Task: estimate the RPBE//r2SCAN+rVV10 result for the reaction C2H5S2* → C2H4 + HS* + S* at a full inhibitor layer of 1,2-ethanedithiol (bound by ethanedithiol → C2H5S2* + ½ H2; 3.4 per nm²) on bare TiN(100) surface (surface cell area 1.78 nm²) (remark: r2SCAN+rVV10 missed its lab check on layers' densities and losses; other bonds change too; the products may lie far above their lowest places; the reference surface relaxed to a lower form).
Answer: reaction energy (to the adsorbed products) 0.09 eV

Task: estimate the transition-state theory on rev-vdW-DF2//r2SCAN+rVV10 result for Hf(NO3)4 adsorbed on a full inhibitor layer of bis(dimethylamino)dimethylsilane (bound by SiMe2(NMe2)2 + H* → SiC4H12N* + C2H7N; 1.7 per nm²) on amorphous HfO2 with 6.7 OH/nm² (1.19 nm² periodic slab, gas held at 10 Pa) (remark: not checked against measurements; one patch of a glass that a learned potential made; with estimated vibrations).
Answer: log10 of the equilibrium fractional coverage by the intact molecule, ignoring reactions (250 °C) -10.2

Task: estimate the r2SCAN+rVV10 result for the reaction O-H* + Si(NCO)4 → O-Si(NCO)3* + HNCO at a full inhibitor layer of (dimethylamino)trimethylsilane (bound by SiMe3(NMe2) + H* → SiC3H9* + C2H7N; 2.8 per nm²) on amorphous SiO2 with 4.1 OH/nm² (surface cell area 1.45 nm²) (remark: one patch of a glass that a learned potential made; the slab has a lower form).
Answer: reacting H-N distance at the transition state 1.17 Å, reacting Si-O distance at the transition state 1.81 Å, reacting O-H distance at the transition state 1.30 Å and reacting Si-N distance at the transition state 1.98 Å

Task: estimate the transition-state theory on optB88-vdW//r2SCAN+rVV10 result for the reaction MoCl5 → MoCl4* + Cl* at a full inhibitor layer of butanethiol (bound by BuSH → C4H9S* + ½ H2; 5.9 per nm²) on clean copper (100) surface (1.01 nm² periodic slab, gas held at 10 Pa) (remark: not checked against measurements; a product has no bond to the surface, and might desorb; an unconfirmed saddle; each molecule is taken to wait as the bound ion; the adsorbed precursor is ionized, so this holds only at about one per cell; the product can fall back, so it assumes a further step that takes 1 s; with estimated vibrations).
Answer: log10 of the net rate per site in s⁻¹, ignoring competing reactions (250 °C) -8.6, log10 of the net rate per site in s⁻¹, ignoring competing reactions (400 °C) -8.7 and log10 of the net rate per site in s⁻¹, ignoring competing reactions (550 °C) -9.5

Task: estimate the transition-state theory on r2SCAN+rVV10 result for Si2Cl6 adsorbed on a full inhibitor layer of butanethiol (bound by BuSH → C4H9S* + ½ H2; 6.1 per nm²), less one molecule per cell, on clean tungsten (110) surface (surface cell area 1.48 nm²) (remark: not checked against measurements; the reference layer relaxed to a lower form; with estimated vibrations).
Answer: log10 of the rate constant of molecular desorption in s⁻¹ (250 °C) 12.9

Task: estimate the optB88-vdW//r2SCAN+rVV10 result for the reaction C7H5O* + H2 → benzaldehyde + H* at a full inhibitor layer of benzaldehyde (bound by benzaldehyde → C7H5O* + ½ H2; 2.5 per nm²) on clean ruthenium (0001) surface (surface cell area 1.57 nm²) (remark: r2SCAN+rVV10 missed its lab check on layers' densities and losses).
Answer: transition-state energy (relative to the separated reactants) 0.12 eV, largest barrier from a minimum on the path itself 0.17 eV, reaction energy (from the separated reactants to the adsorbed products) -0.71 eV, reaction energy (from the separated reactants to the separated products) 1.95 eV and desorption energy of the gaseous product 2.66 eV